crystal	space group	system	theory	remark	surface energy σ [J m-2]
(010)-oriented triclinic Mo₂RuTe₄ surface	P-1	13.9 Å film	HSEsol	doubtful: it includes the strain energy of another functional's geometry	0.28